According to r²SCAN+rVV10, one Ne atom in HfSiO₄ (amorphous) (bottleneck geometry for a single cell: centre to nearest atom of the empty glass 1.85 Å, ring composition 2 Hf, 4 Si and 6 O, shortest guest–glass separation Ne···O 2.29 Å) (remark: a learned potential made the glass) has a hopping distance for the barrier crossing of 5.6 Å, a maximum displacement of any glass atom between the initial and final states of the hop of 0.1 Å, a single-hop migration barrier from the shallower site (coarser settings) of 0.66 eV and an ETS − E(deeper site) for that single hop at coarser settings of 0.93 eV. According to r²SCAN+rVV10, one CH4 molecule in Si₂₈B₆P₄O₇₅ model of BPSG with three B and two P for every 14 Si (bottleneck geometry for a single cell: centre to nearest atom of the empty glass 1.98 Å, ring composition 5 Si, 2 B and 7 O, shortest guest–glass separation H···O 2.03 Å) (remark: the glass is a bond-switching model; bonds of the glass change; counted from a lower form of the glass) has a hopping distance for the barrier crossing of 4.1 Å, a maximum displacement of any glass atom between the initial and final states of the hop of 0.6 Å, a single-hop migration barrier from the shallower site (coarser settings) of 1.07 eV and an ETS − E(deeper site) for that single hop at coarser settings of 1.69 eV.